DFT results

diamond-cubic Ge (Fd-3m), interstitial C, net spin 1 μB at charge +1 and 0 μB at charge 0 | HSE06 (remark: the spin is unsure) | transition level ε(0/+) measured from the VBM 0.30 eV | donor ionization energy (0/+) 0.49 eV
the reaction Si2H6* → SiH3SiH2* + H* on Mo(110) precovered with 2.7 N(CH3)2 per nm², 1.12 nm² cell | harmonic transition-state theory on RPBE//rev-vdW-DF2 (remark: the layer rearranges into a higher form than its reference, and a lower one may exist; an adsorbate has partly split; an adsorbed state may be short-lived; no saddle was found on the path; may be too fast, as any rise to the separated fragments isn't counted; a reactant or product has no intact minimum; further bonds break past the saddle) | lg(k_rev/s⁻¹) at 300 °C, site-normalised, unit coverages -7.3
MgO, magnesium–oxygen divacancy (Va_Mg–Va_O), charge +1, spin 1/2, about C4v symmetry, nucleus: Mg with 6 O at 2.06 to 2.15 Å, 2.15 Å from the atom with the most spin, mean of 4 alike | r2SCAN on HSE06 geometries | magnesium-25 quadrupole coupling constant eQV_zz/h 2.17 MHz | N↑ − N↓ in the atom's Voronoi cell -0.005 electrons
the asymmetric 48° grain boundary (-1 1 0 2)/(-1 1 0 0) in hcp Ru | r2SCAN + Landauer transport (remark: this method missed its lab check; may not be converged) | Sharvin-corrected specific resistance 0.566 fΩ m² | mean reflection coefficient for electrons arriving from the (-1 1 0 2) grain 52.0 % | mean reflection coefficient for electrons arriving from the (-1 1 0 0) grain 41.6 % | specific Landauer conductance (per unit area) 0.8267 ×10¹⁵ S/m²
Sc-Ta co-doped Pbcn Hf0.5Zr0.5O2 (12.5 cat.% Sc, 12.5 cat.% Ta), stress-free, one quasi-random Hf12Zr12Sc4Ta4O64 cell | r2SCAN+rVV10 (remark: not checked against measurements) | total energy relative to the ferroelectric orthorhombic phase (Pca21) 52.8 meV per formula unit
cubic LiPtGa2 (Fm-3m, cubic) | RPBE (remark: not checked against measurements) | squared intraband plasma frequency in energy units, ħ²ω_p² 48.8 eV²
H interstitial near the amorphous Al2O3/amorphous InGa3Zn2O8 interface, 5.7 Å into the amorphous Al2O3 from interface 2, bonded to 1 O at charge +1, bonded to 2 Al at charge -1 | HSE06 (remark: one site in one model; its depth differs with its charge) | total spin magnetic moment (q = -1) 0.00 Bohr magnetons | closest-neighbor bond length of the H atom, to Al, charge state -1 1.639 angstrom | q_IAO(H), charge state -1 -0.32 e
β-MoGe2 (I4/mmm, tetragonal) | RPBE | a 3.356 angstrom | cell length c 8.340 angstrom [measured: a = 3.313, c = 8.195 Å (β, X-ray diffraction)]
bare (0001) surface of α-Al2O3, surface O atom (bonded to 2 Al, and to Si of the adsorbate; 0.2 Å above the adsorbate-free surface's top heavy atom) beside reacted SiH3(NiPr2) (split into C6H16NSi (on Al and O) and H (on Al)), coverage 0.73 per nm² | r2SCAN on r2SCAN+rVV10 geometries (remark: other products may be lower) | Q_Bader of O (ground state) -1.67 e | final-state Bader charge of O, including the core-hole charge -0.97 e
amorphous InGaZnO4 generated with a cooling rate of 3 K/ps, O atom (bonded to 2 Ga and 1 Zn; to 3 Ga and 1 Zn without the defect; 3.18 Å from the defect) at an O vacancy (charge +2; the missing O was bonded to 1 In and 2 Ga; nearest metals Ga at 2.2 Å, In at 2.5 Å, Ga at 2.7 Å, Ga at 3.2 Å and In at 3.7 Å) | LAK on r2SCAN geometries (remark: such values missed their lab check; a learned potential made the glass; includes a lasting rearrangement of the glass) | ¹⁷O NMR quadrupolar coupling parameter C_Q -4.58 MHz
amorphous SiO2 with a surface Si-CH3 density of 4.1 nm⁻², C atom (in a molecule with no bond to the surface; bonded to 3 H and N; one of 4 alike) of intact adsorbed Zr(NEtMe)4, coverage 0.69 per nm² | r2SCAN ΔSCF on r2SCAN+rVV10 geometries (remark: its lab check passed, but had no case like this; one small patch, and a learned potential made the glass) | C 1s BE (vs. E_vac of the adsorbate-free surface, one-point calibration to experiment) 290.06 eV
dissociative electron attachment to gas-phase GaCl2(OSiH3) yielding GaCl(OSiH3)⁻ + Cl | CCSD(T)//ωB97X-D3(BJ) (remark: not checked against measurements) | 0 K thermochemical threshold energy 1.20 eV
Cu (Fm-3m), in uniaxial strain normal to (100), lateral lattice held | PBEsol (remark: past the first instability in r2SCAN) | true stress σ at a tensile strain of 18% 23.5 GPa | true stress σ at a tensile strain of 21% 25.2 GPa | true stress σ at a tensile strain of 24% 26.6 GPa | true stress σ at a tensile strain of 27% 27.5 GPa | true stress σ at a tensile strain of 30% 28.0 GPa | true stress σ at a tensile strain of 33% 28.2 GPa
Mg substituting for Ni at the Σ3 (112)[1-10] symmetric tilt grain boundary in CsCl-type NiAl, 1.24 solute atoms per nm² | r2SCAN + Landauer transport (remark: this method missed its lab check on pure metals' clean boundaries; may not be converged) | ΔγGB (specific resistance change from the clean GB) 0.038 fΩ m² | Sharvin-corrected specific resistance 0.329 fΩ m² | mean reflection coefficient for electrons 25.6 % | specific Landauer conductance (per unit area) 0.7791 ×10¹⁵ S/m²
Cl-covered Si(001)-2×1, reaction GeH4(g) + Cl* → GeH3* + HCl(g) (exchange with a surface group; the two bonds swap partners) at a surface Ge atom next to Ge, 2.36 nm² cell | RPBE//r2SCAN+rVV10 (remark: not checked against measurements) | adsorption energy of the reactant before it reacts (negative values mean binding) 0.08 eV | energy of reaction between isolated reactants and isolated products 0.20 eV | energy of reaction from isolated reactants to adsorbed products, before any product desorbs 1.13 eV
Ti(CH3CH(CH3)O)N adsorbed on N/Ti-terminated TiN(100) | rev-vdW-DF2 | C–O bond length in the adsorbate 1.42 angstrom | Ti–N bond length in the adsorbate 1.81 angstrom
HfO2 (P21/c), baddeleyite structure, axes a < b < c, β = 100°, in biaxial tension in (100), equal strains in the plane, free along its normal | r2SCAN | in-plane normal stress σ_[010] at σ_max (+ for tension) 16.5 GPa | in-plane normal stress σ ⊥ [010] at σ_max (+ for tension) 14.9 GPa | minimum Hf–O distance at maximum stress among atoms that are neighbors in the unstrained crystal 2.05 angstrom | longest Hf-O distance at maximum stress among pairs that are neighbours in the undeformed lattice 2.51 angstrom | smallest oxygen–oxygen separation at maximum stress between atoms that were neighbours at zero strain 2.49 angstrom | longest O–O bond length at peak stress (bonds as defined in the unstrained crystal) 2.62 angstrom
Cl in the Σ5 (001) twist grain boundary of FCC Ir, most stable site, one solute atom per 0.74 nm² | r2SCAN | d_min(Cl-Ir) at the Cl solute 2.23 angstrom | Bader partial charge of the Cl impurity atom -0.35 e | volume of the Voronoi polyhedron around the Cl solute 16.1 Å^3
(110) RuAl with 6.0 Cl nm⁻² on its terrace, etch step *AlCl + *Cl → AlCl2(g) (the Al is an adatom, and takes Cl from the terrace), 1.00 nm² cell | r2SCAN+rVV10 (remark: not checked against measurements; its electronic state is in doubt; r2SCAN+rVV10's magnetism here may be an artefact) | E_act 0.29 eV | reverse reaction barrier with the products still adsorbed 0.10 eV
a single Mo adatom on Rh(111) under 3% of biaxial compression | PBEsol | nearest Rh neighbor distance at the minimum-energy binding site 2.29 angstrom | adatom z coordinate at its ground-state site, with the clean surface's topmost atom at z = 0 1.77 angstrom | QTAIM (Bader) charge at the minimum-energy site 0.71 e | absolute value of the Hirshfeld-projected spin moment on the adatom, most stable site 0.00 Bohr magnetons | E_hcp − E_fcc -0.100 eV
surface reaction PO(ads) → O(ads) + P(ads) on Si-terminated NbSi2(10-12) | harmonic transition-state theory on r2SCAN+rVV10//rev-vdW-DF2 (remark: the same calculation in rev-vdW-DF2 missed its lab check on barriers) | log10 of the rate constant of the forward reaction in s⁻¹ at 200 °C 10.8 | log10 of the rate constant of the forward reaction in s⁻¹ at 300 °C 11.2 | log10 of the rate constant of the forward reaction in s⁻¹ at 400 °C 11.4
hexagonal Y5Si3C (P63/mcm, hexagonal), r2SCAN structure | LAK | (ρ₀λ)_a, constant mean free path 70.9 ×10⁻¹⁶ Ω m² | ρλ along the c axis at constant λ 15.3 ×10⁻¹⁶ Ω m² | ρλ (constant λ, from direction-averaged σ) 32.0 ×10⁻¹⁶ Ω m²
gaseous Sn(O)Me2, name: dimethyloxotin | ωB97M-V//ωB97X-D3(BJ) (remark: not checked against measurements) | VIE 8.50 eV | adiabatic electron affinity Eea 1.24 eV
free-standing wurtzite (P6_3mc) AlN(0001) slab with 4 cation layers, 2×2 cell, with 3 × (OH⁻ added on the positive face and H⁺ added on the negative face) per 33 Å² cell | r2SCAN+rVV10 (remark: the same calculation in HSE06 missed its lab check; sensitive to the arrangement of H; the k-mesh can miss a band edge) | ionisation energy from the bulk band edge (polarisation's positive face) 5.74 eV | bulk-referenced IP on the negative side of the polarization 4.50 eV
amorphous In-Ga oxide (In:Ga = 1:1), O atom (bonded to 1 In and 2 Ga; 2.98 Å from the defect) at an O vacancy (charge +2; the missing O was bonded to 1 In and 3 Ga; nearest metals In at 2.0 Å, Ga at 2.3 Å, Ga at 2.5 Å, Ga at 2.6 Å and Ga at 2.9 Å) | HSE06 on r2SCAN geometries (remark: such values missed their lab check; a learned potential made the glass) | ¹⁷O NMR quadrupolar coupling parameter C_Q 5.67 MHz
CuAu-I ordered InGaAs2 (P-4m2, tetragonal), gallium on the arsenic site (Ga_As), an ordered alloy, in its lowest form at each charge | HSE06 (remark: a charge isn't stable at this strain; not checked against measurements) | CTL (0/-1) referenced to the valence band edge, cell volume changed hydrostatically by +1.5% 0.564 eV | CTL (0/-1) referenced to the valence band edge, +2% in-plane biaxial strain on (001) 0.499 eV | ε(0/-1) − E_VBM for the lowest-energy orientation under uniaxial stress along tetragonal [100] at -1% strain 0.601 eV | ε(0/-1) − E_VBM for the lowest-energy orientation under uniaxial stress along tetragonal [100] at +1% strain 0.576 eV
the intermediate in the aqueous cleavage of the Si-N bond of Si(OH)3-NH2 (a cluster model of silicon nitride) by HF with acetic acid, 3 further explicit waters, etchant at 1 mol/L, its parts already together, associative path; at this point: adduct | B3LYP-D4/C-PCM | d(Si–N) for the bond to the leaving group 1.940 angstrom | new-bond length d(Si–F) 1.709 angstrom | angle subtended at the central atom by the added group and the leaving group 178 degrees
gas-phase reaction PbF4 → PbF3 + F | ωB97M-V//PBE0-D3(BJ) | BDE at 298 K 302.2 kJ/mol | ΔG_rxn at 298 K and 1 bar 258 kJ/mol | ΔG_rxn at 500 K and 1 bar 227 kJ/mol | ΔG_rxn at 700 K and 1 bar 197 kJ/mol
gaseous ZrCl2(OH)2, name: dichlorodihydroxozirconium | binary-encounter-Bethe (BEB) theory on Hartree-Fock orbitals with an ωB97M-V threshold (remark: not checked against measurements; Hartree-Fock's electronic state may differ from DFT's) | σ_ion (total, electron impact, 100 eV) 12.9 Å² | σ_ion (total, electron impact, 200 eV) 10.5 Å² | σ_ion (total, electron impact, 500 eV) 6.28 Å² | σ_ion (total, electron impact, 1000 eV) 3.84 Å²
hydrolytic cleavage of the gallium–phosphorus bond of the GaP model compound GaCl2(H2O)-PH2 by H2O in an aqueous medium, 3 further explicit waters, in pure water, hydrolysis | LC-ωPBE-D3(BJ)/SMD//B3LYP-D4 (remark: this method missed its lab check; the change with temperature is unreliable; the metal has fewer neighbors than in many solids, so may react far more easily than its film; the metal may hold too few waters; ωB97M-V's barriers on metals are below measured ones) | decadic logarithm of the Eyring–Polanyi rate per bond in s⁻¹ at 80 °C in neat water 5.4 | decadic logarithm of the Eyring–Polanyi rate per bond in s⁻¹ at 160 °C in neat water 5.2
strained Si(001)-2x1:H (+3.0% in-plane, negative for compression), reaction SiH4(g) + H* → SiH3* + H2(g) (exchange with a surface group; the molecule's Si atom gives one of its own H atoms to the leaving group, and takes the surface's) at a surface Si atom, 2.51 nm² cell | ωB97M-V//r2SCAN+rVV10 with a CCSD(T) cluster correction (remark: not checked against measurements) | adsorption energy of the reactant before it reacts (negative values mean binding) -0.28 eV | energy of reaction between isolated reactants and isolated products -0.14 eV | energy of reaction from isolated reactants to adsorbed products, before any product desorbs -0.15 eV | energy needed to release the adsorbed product into the gas phase 0.02 eV
SiHI adsorbed on Si-terminated NiSi2(111) | rev-vdW-DF2 (remark: this method missed its lab check; some starts fell apart, so it may be short-lived) | ΔE_form with SiH4, HI and H2 gases as the energy reference -1.18 eV